Q: What does r2SCAN give for interstitial hydrogen in amorphous InGaZnO4 quenched at 3 K/ps (168-atom supercell, sample 1, E_F at the CBM, referenced to ½H2) (remark: a learned potential made the glass; the activation energy is too high, to judge by measurements; corrected for the glass's own relaxation)?
A: The lowest formation energy plus long-range migration barrier (charge +1) is 0.10 eV.

Task: estimate the HSE06 (relaxed in HSE06) result for H interstitial in amorphous In-Ga-Zn-O (In:Ga:Zn = 2:3:1) (174-atom supercell, sample 6, E_F at the CBM, referenced to ½H2) (remark: a learned potential made the glass; the activation energy is too high, to judge by measurements).
Answer: lowest formation energy plus long-range migration barrier (charge +1) 0.42 eV

Q: What does HSE06 (relaxed in HSE06) give for H interstitial in amorphous In-Hf-O (In:Hf = 5:1) (155-atom supercell, sample 4, E_F at the CBM, referenced to ½H2) (remark: a learned potential made the glass; the activation energy is too high, to judge by measurements on In-Ga-Zn oxides)?
A: The lowest formation energy plus long-range migration barrier (charge +1) is 0.21 eV.

Task: estimate the DD-PBE0 result for H interstitial in amorphous In-Zn-O (In:Zn = 1:2) (156-atom supercell, sample 4, E_F at the CBM, referenced to ½H2) (remark: a learned potential made the glass; the activation energy is too high, to judge by measurements).
Answer: lowest formation energy plus long-range migration barrier (charge +1) 0.25 eV

Task: estimate the HSE06 (relaxed in HSE06) result for H interstitial in amorphous In-Sn-O (In:Sn = 5:1) (155-atom supercell, sample 6, E_F at the CBM, referenced to ½H2) (remark: a learned potential made the glass; the activation energy is too high, to judge by measurements on In-Ga-Zn oxides).
Answer: lowest formation energy plus long-range migration barrier (charge +1) -0.43 eV

Task: estimate the HSE06 (relaxed in HSE06) result for H interstitial in amorphous In-Ga-Sn-O (In:Ga:Sn = 4:1:1) (155-atom supercell, sample 1, E_F at the CBM, referenced to ½H2) (remark: a learned potential made the glass; the activation energy is too high, to judge by measurements on In-Ga-Zn oxides).
Answer: lowest formation energy plus long-range migration barrier (charge +1) -0.08 eV

Task: estimate the r2SCAN result for H interstitial in amorphous In-W-O (In:W = 14:1) (156-atom supercell, sample 6, E_F at the CBM, referenced to ½H2) (remark: a learned potential made the glass; the activation energy is too high, to judge by measurements on In-Ga-Zn oxides).
Answer: lowest formation energy plus long-range migration barrier (charge +1) -0.21 eV

Q: What does r2SCAN give for H interstitial in amorphous In-Si-O (In:Si = 5:1) (155-atom supercell, sample 1, E_F at the CBM, referenced to ½H2) (remark: a learned potential made the glass; the activation energy is too high, to judge by measurements on In-Ga-Zn oxides)?
A: The lowest formation energy plus long-range migration barrier (charge +1) is -0.12 eV.

Q: What does HISS give for H interstitial in amorphous In-Ga-Zn-O (In:Ga:Zn = 2:2:1) (168-atom supercell, sample 8, E_F at the CBM, referenced to ½H2) (remark: a learned potential made the glass; the activation energy is too high, to judge by measurements)?
A: The lowest formation energy plus long-range migration barrier (charge +1) is 0.57 eV.

Task: estimate the HSE06 result for H interstitial in amorphous In-Ge-O (In:Ge = 5:1) (155-atom supercell, sample 3, E_F at the CBM, referenced to ½H2) (remark: a learned potential made the glass; the activation energy is too high, to judge by measurements on In-Ga-Zn oxides).
Answer: lowest formation energy plus long-range migration barrier (charge +1) 0.00 eV

Q: What does HSE06 give for H interstitial in amorphous In-Ga-Mg-O (In:Ga:Mg = 1:1:1) (154-atom supercell, sample 5, E_F at the CBM, referenced to ½H2) (remark: a learned potential made the glass; the activation energy is too high, to judge by measurements on In-Ga-Zn oxides)?
A: The lowest formation energy plus long-range migration barrier (charge +1) is 0.80 eV.

Q: What does r2SCAN give for H at an interstitial site of a-InGaSnZnO (In:Ga:Sn:Zn = 2:1:1:2) (145-atom supercell, sample 4, E_F at the CBM, referenced to ½H2) (remark: a learned potential made the glass; the activation energy is too high, to judge by measurements on In-Ga-Zn oxides)?
A: The lowest formation energy plus long-range migration barrier (charge +1) is -0.18 eV.